Task: estimate the r²SCAN result for hexagonal UNiGa in P-62m.
Answer: mean Bader basin volume (U) 20.6 Å³, mean Bader basin volume (Ni) 15.3 Å³ and mean Bader basin volume (Ga) 16.1 Å³

Q: What does r²SCAN give for tetragonal LiHfAu in P4/nmm?
A: The mean Bader basin volume (Li) is 3.7 Å³, the mean Bader basin volume (Hf) is 16.9 Å³ and the mean Bader basin volume (Au) is 32.0 Å³.

Q: What does r²SCAN give for rhombohedral CuIn2SbO6 in R3?
A: The mean Bader basin volume (Cu) is 13.3 Å³, the mean Bader basin volume (In) is 12.1 Å³, the mean Bader basin volume (Sb) is 9.3 Å³ and the mean Bader basin volume (O) is 13.1 Å³.

Q: What does r²SCAN give for monoclinic K3NpO4(O2) in P21/c?
A: The mean Bader basin volume (K) is 19.7 Å³, the mean Bader basin volume (Np) is 13.8 Å³ and the mean Bader basin volume (O) is 16.2 Å³.